Computed values

Crystal, Symmetry, Case, Method, Remark, Result
"PtSSe stacked AbC BaC on a HfS2 layer, its S side down and Se side up (S-Pt-Se)", -, "atomic planes listed from the bottom, A/B/C for anions, layers strained to share one in-plane unit cell", r2SCAN+rVV10, not checked against measurements, energy measured from that of the AbC AcB stacking sequence 9.10 meV per unit cell; interlayer spacing d (between the facing atomic planes) 3.027 Å; electrostatic potential jump from the vacuum below to the vacuum above 552.8 mV; interlayer shear mode of rigid layers 14.0 cm⁻¹; rigid-layer LBM frequency 27.7 cm⁻¹; transferred electron density Δn (bottom layer → top layer) 5.15 ×10¹² cm⁻²
quartz (O2Si), P3221, "complex of a F-on-O substitution and a C-on-O substitution, total magnetic moment 0 μB for q = +1 and 1 μB for q = 0", DD-r2SCAN, -, mass-weighted displacement ΔQ between charge states +1 and 0 2.27 amu^½ Å; maximum ionic displacement between the +1 and 0 charge states 0.22 Å
amorphous Ga-Zn mixed oxide with a molar Ga-to-Zn ratio of 5:1, -, "O atom (neighbours Ga at 1.90 Å (which has 6 O), Ga at 1.92 Å (5 O), Zn at 2.09 Å (4 O), Ga at 2.13 Å (6 O)), melt-quench model no. 7, without defects, 1 eV smearing, energy calibration from the experimental ZnO peak position", LAK with a full core hole on r2SCAN geometries, not checked against measurements; a learned potential made the glass, O K-edge σ_abs at peak 1 of 2 1.32 Mb; peak absorption cross section at the oxygen K edge (2nd peak out of 2) 0.78 Mb
Ge-I, -, "Ag substitutional, ground-state structure at each charge state q", HSE06 hybrid DFT, the spin is unsure; a charge isn't stable at this strain, "formation energy relative to the unstrained crystal at -2% biaxial strain in the (001) plane, most stable orientation, defect charge 0 51 meV; formation energy relative to the unstrained crystal at +2% biaxial strain in the (001) plane, most stable orientation, defect charge 0 -105 meV"